DFT results

Calculations on rhombohedral ScCrN2 in R-3m with r2SCAN+rVV10 yield a calculated density of 5.24 g cm⁻³, an energy relative to competing phases of -23 meV atom⁻¹ and a cohesive energy of the solid of 6.01 eV atom⁻¹.
With r²SCAN, we obtain for trigonal CsBaNb2S6 in P-3m1 a calculated density of 4.21 g cm⁻³ and a cohesive energy of the solid of 4.86 eV atom⁻¹.
With r2SCAN+rVV10, we obtain for monoclinic NiSnO2(OH)2 in P2_1 a calculated density of 5.82 g cm⁻³, an energy relative to competing phases of 10 meV atom⁻¹ and a cohesive energy of the solid of 4.49 eV atom⁻¹.
Calculations on cubic SrRuO3 in Pm-3m with r²SCAN yield a calculated density of 6.43 g cm⁻³, an energy relative to competing phases of 26 meV atom⁻¹, a cohesive energy of the solid of 5.35 eV atom⁻¹ and a density of states at the Fermi energy of 0.24 per eV per atom. When SrRuO3 (orthorhombic, Pnma) is measured, the density is 6.484 g/cm³.
With GGA-PBEsol, we obtain for rhombohedral Li17Sr2 in R-3m a calculated density of 1.06 g cm⁻³ and a density of states at the Fermi energy of 0.60 per eV per atom.
Calculations on cubic RbBaIrH6 in F-43m with r²SCAN yield a calculated density of 5.15 g cm⁻³, an energy relative to competing phases of -35 meV atom⁻¹ and a cohesive energy of the solid of 3.28 eV atom⁻¹.
Calculations on EuCuSn2 in Cmcm with r²SCAN yield a calculated density of 7.70 g cm⁻³, an energy relative to competing phases of -12 meV atom⁻¹, a cohesive energy of the solid of 3.64 eV atom⁻¹ and a density of states at the Fermi energy of 0.46 per eV per atom.
With GGA-PBE, we obtain for tetragonal Mg8Pd in I4/mmm a calculated density of 2.65 g cm⁻³, a cohesive energy of the solid of 1.89 eV atom⁻¹ and a density of states at the Fermi energy of 0.35 per eV per atom.
With r²SCAN, we obtain for tetragonal LiSrScAs2 in I-4m2 a calculated density of 4.05 g cm⁻³, an energy relative to competing phases of 123 meV atom⁻¹ and a cohesive energy of the solid of 3.87 eV atom⁻¹.
Calculations on β-silver iodide in P6_3mc with r²SCAN yield a calculated density of 5.48 g cm⁻³, an energy relative to competing phases of -82 meV atom⁻¹ and a cohesive energy of the solid of 2.37 eV atom⁻¹. Measurements on AgI (P63mc) find a density of 5.67 g/cm³ (β, wurtzite). Measurements on AgI (phase not stated) find a cohesive energy of 109 kcal/mol.
Calculations on monoclinic KCrSn2O6 in P2/m with r2SCAN+U yield a calculated density of 4.51 g cm⁻³.
Calculations on orthorhombic RbMgPt4 in Cmmm with r²SCAN yield a calculated density of 12.16 g cm⁻³ and a density of states at the Fermi energy of 0.48 per eV per atom.
Calculations on orthorhombic Cs2LiVO4 in Cmc2_1 with r2SCAN+rVV10 yield a calculated density of 4.38 g cm⁻³ and a cohesive energy of the solid of 4.93 eV atom⁻¹.
Calculations on monoclinic OsTaTe4 in C2/m with r2SCAN+rVV10 yield a calculated density of 9.19 g cm⁻³, an energy relative to competing phases of 12 meV atom⁻¹, a cohesive energy of the solid of 4.77 eV atom⁻¹ and a density of states at the Fermi energy of 0.38 per eV per atom.
Calculations on UCoSi in Pnma with r²SCAN yield a calculated density of 10.92 g cm⁻³, an energy relative to competing phases of 66 meV atom⁻¹, a cohesive energy of the solid of 5.40 eV atom⁻¹ and a density of states at the Fermi energy of 0.48 per eV per atom.
Calculations on TaSiCl8 in C2/m with r2SCAN+rVV10 yield a calculated density of 3.08 g cm⁻³, an energy relative to competing phases of 15 meV atom⁻¹ and a cohesive energy of the solid of 3.92 eV atom⁻¹.